Calculations on O₆Pb₂SbSc (No. 123) (uniaxial strain ∥ [110]: -3%, transverse dimensions constant) with PBEsol yield a hole mass (harmonic mean over directions) of 0.492 m_e, an energy relative to the unstrained cell of 12.65 meV/atom and a uniaxial stress, positive in tension of -10.23 GPa.
With PBEsol, we obtain for half-Heusler InLiSn (remark: without LO-TO splitting) a highest zone-center phonon frequency of 224 cm⁻¹.